Q: What does SevenNet-0+D3(BJ) (machine-learned potential) give for orthorhombic Si₂GeO₆ (C222, orthorhombic) (remark: doubtful: the cell and its end members may not have kept one structure)?
A: The ΔE_mix vs. P6222 SiO₂ and P6222 GeO₂ is 5.098 meV per atom.